First-principles data

PBEsol on HSE06 geometries gives a complex of a Sc dopant on a Hf site and a Si dopant on a Hf site (ScHf–SiHf) in hafnium(IV) oxide (Pca21, #29) (charge -2, spin 1/2, about C1 symmetry, nucleus: Sc with 7 O at 2.13 to 2.35 Å, part of the defect, 3.25 Å from the atom with the most spin) (remark: transition-metal guests' couplings missed their lab check; the electron may be partly the host's own) an a_iso(⁴⁵Sc) of 5.54 MHz and an axial ⁴⁵Sc HFC parameter b (A_∥ = A_iso + 2b) of 1.46 MHz.